Compound, Symmetry, Functional, Remark, E_form [eV atom⁻¹]
Hf₂PdP, "Cmcm, No. 63", SevenNet-l3i5 (machine-learned potential), -, -0.9
CSe₂ (carbon diselenide), "Cmce, No. 64", LAK, doubtful: it includes the strain energy of another functional's geometry, 0.6
Sr2Ti2Sb2OF2, I4/mmm, LDA, doubtful: it includes the strain energy of another functional's geometry, -2.4
Co5B2, C2/c, vdW-DF, doubtful: it includes the strain energy of another functional's geometry, -0.1